First-principles data

| crystal | space group | system | functional | calculated band gap [eV] | lab value |
|---|---|---|---|---|---|
| cubic InZr<sub>3</sub>N | Pm-3m, cubic | - | rSCAN | 0.00 | - |
| orthorhombic CBrN | Pmmn, orthorhombic | in the unit cell of CClN | HSE06+D3(BJ) | 5.98 | - |
| rhombohedral PdCoGeSi<sub>3</sub> | R3m, rhombohedral | in the unit cell of CoNiGeSi<sub>3</sub> | GGA-PBEsol | 0.00 | - |
| SnZrMoSe6 | P3m1 | - | HSE | 0.00 | - |
| WCl6 | P-31m | - | BEEF-vdW | 1.69 | - |
| orthorhombic CsFr<sub>3</sub>BrCl<sub>3</sub> | Amm2, orthorhombic | - | HSE | 5.35 | - |
| orthorhombic AlO (aluminium(II) oxide) | Imm2, orthorhombic | - | HSE | 3.15 | - |
| Mg6TiO8 | Fm-3m | +2% uniaxial strain along [001], other dimensions held | HSE | 5.52 | - |
| tetragonal Ni<sub>2</sub>ZrP<sub>2</sub> | I4/mmm, tetragonal | - | MS-PBEl | 0.00 | - |
| MgZnNa4Si2Se8 | Amm2 | at 3 GPa | GGA-PBEsol | 1.25 | - |
| trigonal Fe<sub>2</sub>Si (diiron silicide) | P-3m1, trigonal | ε<sub>biax</sub> = +1% in the (0001) plane | HSE | 0.00 | - |
| CdS | P42/mnm | - | HSE | 2.36 | CdS (P63mc): band gap 2.4 eV (295 K) |